RPBE predicts that Al divacancy in Al (Fm-3m) (remark: the same calculation in r2SCAN missed its lab check on diffusion in compounds, but not in pure metals) has a formation energy E_f of 1.29 eV. HSE06 gives the F_O defect in a-In-Ga-Zn-O with a cation ratio of In:Ga:Zn = 1:1:4 (at an O site originally bonded to Ga at 1.82 Å, Zn at 1.90 Å, Zn at 1.94 Å, Fermi level at the conduction band minimum, against ½F2 and ½O2) (remark: a learned potential made the glass; not checked against measurements; one site in one model) an energy of formation for charge state +1 of -0.41 eV and an energy of formation for charge state -1 of 0.35 eV. r2SCAN+rVV10//rev-vdW-DF2 predicts that BH2 adsorbed on Cl-precovered Ru(0001) with 5.9 Cl atoms per nm² (1.02 nm² cell) (remark: the same calculation in rev-vdW-DF2 missed its lab check on clean surfaces) has a reaction energy of formation from gaseous BH3 and gaseous H2 of -2.20 eV and a ΔE_ads relative to the clean surface (positive = weaker adsorption) of 0.36 eV. rev-vdW-DF2 predicts that SiBrN(CH3)2 adsorbed on the Si-terminated (112) surface of tetragonal WSi2 (remark: this method missed its lab check) has a formation energy w.r.t. CH4(g), NH3(g), SiH4(g), HBr(g) and H2(g) of -0.62 eV. optB88-vdW//rev-vdW-DF2 predicts that adsorbed CH3NH on ε-TaN(10-11) (N termination) (remark: the same calculation in rev-vdW-DF2 missed its lab check) has a ΔE_f (vs. CH4(g), NH3(g), H2(g)) of -1.11 eV. r2SCAN+rVV10//rev-vdW-DF2 predicts that Cp adsorbed on Ni/Si-terminated NiSi(111) precovered with 13.0 Si per nm² (1.16 nm² cell) (remark: the same calculation in rev-vdW-DF2 missed its lab check on clean surfaces) has a reaction energy of formation from gaseous CH4 and gaseous H2 of 5.88 eV and a ΔE_ads relative to the clean surface (positive = weaker adsorption) of 1.13 eV. r2SCAN+rVV10//rev-vdW-DF2 predicts that CH2C(O)CHC(O)CO on Cu(111) (remark: the same calculation in rev-vdW-DF2 missed its lab check) has a ΔE_f (vs. CH4(g), H2O(g), H2(g)) of 8.71 eV. RPBE//rev-vdW-DF2 gives C2H5 adsorbed on Al-terminated RuAl(100) with 9.3 × 10¹⁴ atoms/cm² of predeposited Al (1.07 nm² cell) (remark: the same calculation in rev-vdW-DF2 missed its lab check on clean surfaces) a reaction energy of formation from gaseous CH4 and gaseous H2 of 1.43 eV and a ΔE_ads relative to the clean surface (positive = weaker adsorption) of 0.17 eV.